We ran r²SCAN+rVV10 on Ge(BF4)2 in C2 and found that its 46 component of the elastic stiffness tensor in Voigt notation is -0.4 GPa.
When SrCu(CO3)2 in P-1 is calculated with DFT (r2SCAN), the 44 component of the elastic stiffness tensor in Voigt notation is 26.0 GPa, the 55 component of the elastic stiffness tensor in Voigt notation is 31.0 GPa, the 66 component of the elastic stiffness tensor in Voigt notation is 41.1 GPa, the 14 component of the elastic stiffness tensor in Voigt notation is 22.4 GPa, the 15 component of the elastic stiffness tensor in Voigt notation is -11.6 GPa and the 16 component of the elastic stiffness tensor in Voigt notation is -15.4 GPa.